DFT results

Experiment gives Sr3Al2O6 (Pa-3) a formation enthalpy of -3544.7 kJ/mol (298 K). tristrontium aluminate [I4/mmm, #139] was studied in HSE06, where its formation energy equals -2.98 eV/atom. Mg12HgZn23O36 [Cm, #8] was studied in r2SCANh, where its formation energy equals -2.01 eV/atom. CaSc2O4 [Cmcm] (no spin) was studied in r2SCAN, where its formation energy equals -3.68 eV/atom. Ag3Zn [Cmce, #64] was studied in r2SCAN, where its formation energy equals -0.01 eV/atom. chalcopyrite-type CuPN2 was studied in r2SCAN+rVV10, where its formation energy equals -0.33 eV/atom. FeCoSn2 [P2/m, #10] was studied in r2SCAN, where its formation energy equals 0.07 eV/atom. Within r2SCAN0, Sn8Ge7VF48 [Fmmm] is found to have a formation energy of -2.64 eV/atom. Within r2SCAN+rVV10, CuHg2AlTe4 [Pmn2_1, #31] is found to have a formation energy of -0.27 eV/atom.